First-principles data

With r2SCAN+rVV10, we obtain for a single Cr atom adsorbed on a suspended 2H-WSe₂ monolayer (remark: not checked against measurements) a binding energy of the free neutral atom to the sheet (positive if bound) of 0.89 eV. With rev-vdW-DF2, we obtain for lithium adatom on free-standing single-layer 1T-SnS₂ (remark: depends on the cell's size; not checked against measurements) a binding energy of the free neutral atom to the sheet (positive if bound) of 2.97 eV. With r2SCAN+rVV10, we obtain for gold adatom on free-standing single-layer 1T-HfS₂ (remark: depends on the cell's size; not checked against measurements) a binding energy of the free neutral atom to the sheet (positive if bound) of 1.34 eV. Calculations on a single Co atom adsorbed on a suspended 2H-MoTe₂ monolayer with HSE (remark: the same atoms are lower as another defect; not checked against measurements) yield a binding energy of the free neutral atom to the sheet (positive if bound) of 1.05 eV. Calculations on sodium adatom on free-standing single-layer 1T-PtSe₂ with HSE (remark: depends on the cell's size; not checked against measurements) yield a binding energy of the free neutral atom to the sheet (positive if bound) of 1.48 eV. Calculations on a single I atom adsorbed on a suspended 2H-MoS₂ monolayer with rev-vdW-DF2 (remark: not checked against measurements) yield a binding energy of the free neutral atom to the sheet (positive if bound) of 0.65 eV. Calculations on the Cl adatom defect in free-standing monolayer GaSe with rev-vdW-DF2 (remark: not checked against measurements) yield a binding energy of the free neutral atom to the sheet (positive if bound) of 1.27 eV. Calculations on the O adatom defect in free-standing monolayer WSi₂N₄ with HSE (remark: not checked against measurements) yield a binding energy of the free neutral atom to the sheet (positive if bound) of 1.61 eV. With HSE, we obtain for hydrogen adatom on free-standing single-layer 1T-PtS₂ (remark: not checked against measurements) a binding energy of the free neutral atom to the sheet (positive if bound) of 1.50 eV. Calculations on a single Fe atom adsorbed on a suspended 2H-WS₂ monolayer with HSE (remark: not checked against measurements) yield a binding energy of the free neutral atom to the sheet (positive if bound) of 0.49 eV. With HSE, we obtain for an adatom of W on free-standing monolayer 2H-WTe2 (remark: the same atoms are lower as another defect; not checked against measurements) a binding energy of the free neutral atom to the sheet (positive if bound) of 0.84 eV. Calculations on Au adatom, Se side, on free-standing monolayer Janus 2H-WSSe with r2SCAN+rVV10 (remark: not checked against measurements) yield a binding energy of the free neutral atom to the sheet (positive if bound) of 0.93 eV. With r2SCAN+rVV10, we obtain for Hf adatom on a freestanding h-BN monolayer (remark: not checked against measurements) a binding energy of the free neutral atom to the sheet (positive if bound) of 0.87 eV. Calculations on Au adatom, S side, on free-standing monolayer Janus 2H-MoSSe with HSE (remark: not checked against measurements) yield a binding energy of the free neutral atom to the sheet (positive if bound) of 0.48 eV. With rev-vdW-DF2, we obtain for an adatom of Sb on free-standing monolayer antimonene (buckled honeycomb) (remark: depends on the cell's size; not checked against measurements) a binding energy of the free neutral atom to the sheet (positive if bound) of 1.64 eV. Calculations on bismuth adatom on free-standing single-layer 1T-ZrS₂ with rev-vdW-DF2 (remark: not checked against measurements) yield a binding energy of the free neutral atom to the sheet (positive if bound) of 1.07 eV. Calculations on the Al adatom defect in free-standing monolayer GaS with r2SCAN+rVV10 (remark: not checked against measurements) yield a binding energy of the free neutral atom to the sheet (positive if bound) of 0.81 eV. With rev-vdW-DF2, we obtain for Au_ad on free-standing puckered single-layer SnSe (remark: not checked against measurements) a binding energy of the free neutral atom to the sheet (positive if bound) of 1.67 eV. With r2SCAN+rVV10, we obtain for an intralayer In interstitial in free-standing monolayer InSe (remark: the same atoms are lower as another defect; not checked against measurements) a binding energy of the free neutral atom to the sheet (positive if bound) of 0.03 eV. With rev-vdW-DF2, we obtain for an adatom of Sn on free-standing monolayer SnO (remark: not checked against measurements) a binding energy of the free neutral atom to the sheet (positive if bound) of 1.40 eV. With HSE, we obtain for a single Na atom adsorbed on a suspended 2H-MoSe₂ monolayer (remark: depends on the cell's size; not checked against measurements) a binding energy of the free neutral atom to the sheet (positive if bound) of 0.93 eV. With rev-vdW-DF2, we obtain for chlorine adatom on free-standing single-layer 1T-SnSe₂ (remark: a carrier spreads over the cell; its spin or shape changed in this method; not checked against measurements) a binding energy of the free neutral atom to the sheet (positive if bound) of 1.37 eV. With rev-vdW-DF2, we obtain for an adsorbed S adatom on a free-standing pentagonal PdS₂ sheet one layer thick (remark: not checked against measurements) a binding energy of the free neutral atom to the sheet (positive if bound) of 2.41 eV. With r2SCAN+rVV10, we obtain for H adatom on free-standing monolayer phosphorene (remark: not checked against measurements) a binding energy of the free neutral atom to the sheet (positive if bound) of 1.37 eV.